Computed values

Ta2Ru in I4/mmm; r²SCAN, for the best-conducting or the mean polarisation (remark: above a zero of ε1 at 1.53 eV that is too damped to count); lowest plasmon energy (best-conducting or mean polarization) 15.85 eV
monoclinic NbZr3C in C2/m; r²SCAN; formation energy from the elements -0.34 eV per atom
Zr3VFe8 in R3m; r²SCAN+DMFT at 600 K with a fixed double counting, paramagnetic, with an assumed rate for phonons; ρ(T = 600 K) calculated within DMFT 101 μΩ-cm
olivine-type Mg2SiS4; Boltzmann equation in r²SCAN+rVV10; r2SCAN BTE coherent share of κ_lat at 300 K 8.20 %; max/min LTC anisotropy at 300 K (DFT-r2SCAN + BTE) 1.98; r2SCAN BTE phonon thermal conductivity κ_ph in the direction of poorest heat conduction at 300 K 3.70 W/mK; ⟨Γ/ω⟩ (phonon BTE, r2SCAN, 300 K) 1.38 %; isotropically averaged lattice contribution to the thermal conductivity at 300 K (vdW-corrected r2SCAN) 5.3 W/mK
delta-Al3Pd2; r²SCAN, harmonic; lowest optical phonon frequency ω_opt(Γ) in r2SCAN (< 0 if imaginary) 148 cm^-1; highest zone-centre mode frequency from r²SCAN, neglecting LO–TO splitting 342 cm^-1; lowest cell-doubling phonon frequency (r2SCAN, negative if imaginary) 77 cm^-1; largest-magnitude imaginary frequency in the r2SCAN phonon spectrum (shown as negative, 0 if none) 0 cm^-1; maximum phonon wavenumber at the r2SCAN level 370 cm^-1; avg. phonon freq. (DFT, r2SCAN) 212 cm^-1
rhombohedral BeK4P2 in R-3m; r²SCAN; formation energy from the elements -0.52 eV per atom
hexagonal GaLuO3 in P63cm; r²SCAN; optical dielectric constant calculated with r2SCAN 3.97
YbPSe3 in R-3; r²SCAN+rVV10; D_calc 5.60 g/cm^3; E_hull (compound itself excluded from the hull) 30 meV atom⁻¹; cohesive energy 3.78 eV per atom
monoclinic Cu3RbSe2 (40-1) in C2/m; r²SCAN; surface energy σ 0.34 J/m²
rhombohedral CsSbO3 in R-3; r²SCAN+rVV10; r2SCAN phonon thermal conductivity in the a direction at 300 K from Boltzmann transport theory 4.79 W/mK; component of the lattice thermal conductivity tensor along b at 300 K (DFT-r2SCAN, BTE) 4.79 W/mK; phonon thermal conductivity along the c axis at 300 K from r2SCAN Boltzmann transport calculations 1.27 W/mK; r2SCAN BTE mean free path Λ_50 at 50% thermal conductivity accumulation at 300 K 9.5 nm; lattice contribution to the thermal conductivity at 300 K (directional average, single isotope per element, r2SCAN + BTE) 3.62 W/mK; four-phonon (4ph) share of scattering among the phonons responsible for heat transport at 300 K from the Peierls–Boltzmann equation in r2SCAN 7.1 %
Fe-langasite Fe3Ba3SbSi2O14; HSE; calculated bandgap 4.00 eV
Sr3FeSi2O8 in Pmc21; r²SCAN+U; V/N 14.2 Å³/atom
zircon-type YAsO4 in I41/amd; r²SCAN; rigidity modulus 59 GPa; E 156 GPa
orthorhombic CdAsP in Pna21; r²SCAN; D_calc 4.73 g/cm^3; cohesive energy 2.59 eV per atom
monoclinic Bi2CaO4 in C2/m; r²SCAN+rVV10; rigidity modulus 32 GPa; E 81 GPa
monoclinic HfCu2Na2S4 (11-2) in C2/m; r²SCAN; surface energy σ 0.46 J/m²
PrTl2 in Cmmm; r²SCAN; formation energy from the elements -0.44 eV per atom
Ba7TiN6 in Pbcn; HSE06, with r²SCAN's spin-orbit correction; calculated absorber energy bandgap (E_g) in the photodiode 2.07 eV
orthorhombic Ir5Ta4 in Immm; r²SCAN; D_calc 19.68 g/cm^3; E_hull (compound itself excluded from the hull) 29 meV atom⁻¹; cohesive energy 8.14 eV per atom; Fermi-level density of states 0.40 per eV per atom
triclinic SnK2S3 in P-1; r²SCAN; formation energy from the elements -1.10 eV per atom
BaTi3Nb4O17 in Cmcm; r²SCANh; V/N 12.5 Å³/atom
monoclinic SnCdCu2Te3Se in Cm; HSE; formation energy from the elements -0.38 eV per atom
monoclinic InRh2Ge in P21/c; r²SCAN; ρ(300 K) for 8 nm × 8 nm wire (r2SCAN, SOC-corrected where applicable) 33.7 μΩ-cm; Drude momentum relaxation time of electrons at 300 K in r2SCAN, with any spin-orbit coupling correction included 10.4 fs; electrical resistivity due to phonon scattering at 77 K in the Ziman approximation, using r2SCAN with any correction for spin-orbit interaction 6.43 μΩ-cm; unscreened plasma frequency (r2SCAN, spin-orbit corrected where applicable) 3.86 eV; phonon-limited TCR at 300 K (r2SCAN, including any SOC correction) 0.347 % per K; electrical resistivity anisotropy ratio (max/min) 3.11
monoclinic Ti3Pb2O8 in C2/m; r²SCAN with independent particles and HSE06's gap, where absorption reaches 1 per μm (remark: by direct transitions alone, 0.75 eV above the indirect gap); absorption onset (α = 1 μm⁻¹) 3.90 eV
rhombohedral Mo4Nb in R-3m; r²SCAN; rigidity modulus 112 GPa; E 293 GPa
orthorhombic BeSiN2 in Pna21, temperature: 300; r²SCAN; phonon thermal conductivity along the c axis at 300 K from r2SCAN Boltzmann transport calculations 148.10 W/mK
rhombohedral Sr3NaSbO6 in R-3c; HSE; calculated bandgap 4.88 eV
tetragonal BaLi2SiTe4 in I-42m; r²SCAN; maximum directional lattice thermal conductivity at 300 K from the Boltzmann transport equation with r2SCAN 2.11 W/mK
paraelectric Ta2Bi2SrO9 in I4/mmm; r²SCANh; calculated bandgap 3.47 eV; vs measured: Ta2Bi2SrO9 (Cmc21): band gap = 3.94 eV (photoconductivity)
Rb2AgScCl6 in Fm-3m; r²SCAN; D_calc 3.20 g/cm^3; E_hull (compound itself excluded from the hull) -4 meV atom⁻¹; cohesive energy 3.66 eV per atom
orthorhombic GaTa3Si in Pmc21; r²SCAN; rigidity modulus 130 GPa; E 324 GPa
Sr2Fe2O5 in Ima2; r²SCAN+U+rVV10; largest local moment 3.89 μB; magnetization 0.00 T; ferromagnetic stabilization energy relative to the lowest competing magnetic order -242 meV per magnetic atom; vs measured: Sr2Fe2O5 (Pnma): ordered moment = 4.5 μB (for Fe, 77 K)